{"compound": "trimethylsilylated α-cristobalite SiO2(101) (2.4 OSiMe3/nm², 2.4 OH/nm²)", "system": "Si atom (bonded to 2 F, and to O of the surface) of intact adsorbed SiF2, at a coverage of 0.61/nm²", "method": "PBEsol ΔSCF on r²SCAN+rVV10 geometries", "remark": "not checked against measurements; one of several forms of this termination; at best metastable, as a reacted form is lower", "Si 2p3/2 core-level shift with respect to Si bound to 2 F atoms in gaseous SiF2 [eV]": -2.79}
{"compound": "In0.5Ga0.5As(110) (clean surface)", "system": "Si atom (in Cl5Si2; bonded to 3 Cl and Si) of reacted Si2Cl6 (split into Cl5Si2 (on As) and Cl (on Ga)), at a coverage of 0.69/nm²", "method": "PBEsol ΔSCF on r²SCAN+rVV10 geometries", "remark": "not checked against measurements; the alloy is an ordered stand-in; other products may be lower", "Si 2p3/2 binding energy minus that of Si bonded to 3 Cl and Si in gaseous Si2Cl6 [eV]": -1.44}
{"compound": "amorphous HfO2 with 6.7 F per nm²", "system": "Si atom (bonded to 2 N and 2 C) of intact adsorbed SiMe2(NMe2)2, coverage 0.84 per nm²", "method": "HSE06 ΔSCF on r²SCAN+rVV10 geometries", "remark": "not checked against measurements; one small patch, and a learned potential made the glass; the surface is metastable, as it has a lower form", "ΔE_b(Si 2p3/2) vs. gas-phase (CH3)2Si[N(CH3)2]2 (Si bonded to 2 N and 2 C) [eV]": 1.60}
{"compound": "AlN(10-10) (clean surface)", "system": "Si atom (in H7NSi3; bonded to 2 H and N, and to N of the surface; one of 2 alike) of reacted trisilylamine (split into H7NSi3 (on N) and 2 × H (on Al)), at a coverage of 1.08/nm²", "method": "PBEsol ΔSCF on r²SCAN+rVV10 geometries", "remark": "not checked against measurements; other products may be lower", "Si 2p3/2 CLS (reference: Si bonded to 3 H and N in SiH3(NSi2H6) gas) [eV]": -0.63}
{"compound": "(2×1)-reconstructed Si(100) surface with one Si–NH2 and one Si–H per dimer, all Si–NH2 on the same side of the row", "system": "Si atom (in SiH3; bonded to 3 H, and to N of the surface) of reacted Si2H6 (split into H5NSi (with NH2 from the slab, with no bond to the surface) and SiH3 (on Si)), at a coverage of 0.85/nm²", "method": "r²SCAN ΔSCF on r²SCAN+rVV10 geometries", "remark": "not checked against measurements; other products may be lower", "Si 2p3/2 binding energy minus that of Si bonded to 3 H and Si in gaseous Si2H6 [eV]": -1.17, "initial-state Si 2p3/2 binding energy shift with respect to Si bound to 3 H and another Si in gaseous Si2H6 [eV]": -0.39, "final-state contribution to the Si 2p3/2 core-level shift relative to Si bonded to 3 H and Si in gas-phase Si2H6 [eV]": -0.78}
{"compound": "hydroxylated wurtzite ZnO(0001) (5.6 bridging OH/nm²)", "system": "Si atom (bonded to 3 H and N, and to O of the surface; one of 2 alike) of intact adsorbed trisilylamine, at a coverage of 0.92/nm²", "method": "HSE06 ΔSCF on r²SCAN+rVV10 geometries", "remark": "not checked against measurements; the slab has an unscreened polarization field; at best metastable, as a reacted form is lower; a bond of the surface opens", "Si 2p3/2 CLS (reference: Si bonded to 3 H and N in SiH3(NSi2H6) gas) [eV]": -2.74}
{"compound": "bare C54-TiSi2(001)", "system": "Si atom (bonded to 2 H, and to 2 Si and Ti of the surface) of intact adsorbed SiH2, coverage 0.64 per nm²", "method": "RPBE ΔSCF on r²SCAN+rVV10 geometries", "remark": "not checked against measurements; the thin slab distorts; the surface is metastable, as it has a lower form", "Si 2p3/2 BE shift from Si with 2 bonded H neighbors in SiH2 vapor (WF of the adsorbate-free surface added) [eV]": -4.88}
{"compound": "adsorbate-free Cu(100)", "system": "Si atom (in SiH2; bonded to 2 H, and to 4 Cu of the surface) of reacted SiH2I2 (split into SiH2 (on Cu) and 2 × I (on Cu)), at a coverage of 0.99/nm²", "method": "r²SCAN ΔSCF on r²SCAN+rVV10 geometries", "remark": "not checked against measurements; other products may be lower", "E_B(Si 2p3/2) + Φ(adsorbate-free surface) − E_B(Si 2p3/2, Si bonded to 2 H and 2 I in SiH2I2 gas) [eV]": -4.39, "Si 2p3/2 initial-state CLS (vs. Si bonded to 2 H and 2 I in gas-phase SiH2I2, adsorbate-free surface work function added) [eV]": -1.23, "final-state (screening) part of the Si 2p3/2 shift (relative to Si bonded to 2 H and 2 I in gaseous SiH2I2, after adding the adsorbate-free surface's work function) [eV]": -3.16}
{"compound": "cubic (zinc-blende) ZnS(110) with a 1:1 H2S:top-layer Zn ratio, one third of the H2S split to SH + H", "system": "Si atom (in Cl5Si2; bonded to 3 Cl and Si) of the adsorbed product of the step S-H* + Si2Cl6 → S-Si(SiCl3)Cl2* + HCl (SiCl3 = trichlorosilyl), at a coverage of 0.82/nm²", "method": "r²SCAN ΔSCF on r²SCAN+rVV10 geometries", "remark": "not checked against measurements; the surface is metastable, as it has a lower form; the product may have lower forms", "Si 2p3/2 binding energy minus that of Si bonded to 3 Cl and Si in gaseous Si2Cl6 [eV]": -1.44, "initial-state Si 2p3/2 binding energy shift with respect to Si bound to 3 Cl and another Si in gaseous Si2Cl6 [eV]": -0.40, "final-state contribution to the Si 2p3/2 core-level shift relative to Si bonded to 3 Cl and Si in gas-phase Si2Cl6 [eV]": -1.04}
{"compound": "adsorbate-free Al(111)", "system": "Si atom (in SiH3; bonded to 3 H, and to Al of the surface) of the adsorbed product of the step SiH4 → SiH3* + H*, at a coverage of 0.91/nm²", "method": "PBEsol ΔSCF on r²SCAN+rVV10 geometries", "remark": "not checked against measurements; the product may have lower forms", "Si 2p3/2 BE shift from Si with 4 bonded H neighbors in SiH4 vapor (WF of the adsorbate-free surface added) [eV]": -3.67}